Computed values

Compound, System, Functional, Remark, Co-adsorption energy of both molecules before reaction (negative if bound) [eV], Reaction energy (from the separated reactants to the separated products) [eV], "Reaction energy (from the separated reactants to the adsorbed products, before desorption) [eV]", Desorption energy of both gaseous products [eV]
a-SiO₂ with a free-OH surface coverage of 1.4 groups/nm², "etch step (*O)SiF3 + HF(g) + H2O(g) → *OH + H2O(g) + SiF4(g) (HF breaking the last Si-O back bond, with H2O as the proton's relay; once the site has reacted with 2 HF), initial d(Si-F) = 1.56, 1.57, 1.58 Å and d(Si-O) = 1.59 Å at the reacting Si, 1.59 Å bond broken, cell area 1.45 nm²", RPBE//r²SCAN+rVV10, "not checked against measurements; one patch of a glass that a learned potential made; one site of one small amorphous model; the surface is metastable, as it has a lower form", -0.40, -0.45, -0.40, -0.05